Calculations on RhCuAl4 (I422) (+2% uniaxial strain along [110]) with DFT-PBE yield a D(E) averaged from about 0.2 eV below to about 0.2 eV above E$_{F}$ of 0.407 states/eV per atom, an elastic strain energy of 2.405 meV per atom and a uniaxial tensile stress (negative in compression) of 2.520 GPa.
Calculations on A15 V$_{3}$Pb (No. 223) with AM05 yield a D(E) averaged from about 0.2 eV below to about 0.2 eV above E$_{F}$ of 1.480 states/eV per atom.
With LAK, we obtain for hexagonal CaAgGe (No. 189) (remark: doubtful) a D(E) averaged from about 0.2 eV below to about 0.2 eV above E$_{F}$ of 0.536 states/eV per atom.
Calculations on Zn2Sb (P4/nmm) with PW91 yield a D(E) averaged from about 0.2 eV below to about 0.2 eV above E$_{F}$ of 0.443 states/eV per atom.